First-principles data

With LC-ωPBE, we obtain for a Si DB (back bonds: 2 Ge, 1 O) near the HfO₂/SiO₂/Si₀.₇₅Ge₀.₂₅(001) interface (Si₀.₇₅Ge₀.₂₅ pseudomorphic to Si) (0.4 Å into the Si0.75Ge0.25 from interface 4, the lower (001) face of Si0.75Ge0.25 against SiO2, total charge 0, reaction: among the atoms of Si• + H2S, a step that breaks Hf-S and forms Si-S and Hf-H) (remark: one path at one site in one model; a more direct path may be much lower; not checked against measurements) a relative energy of the transition state (zero: separated neutral dangling bond and H₂S gas molecule) of 0.53 eV.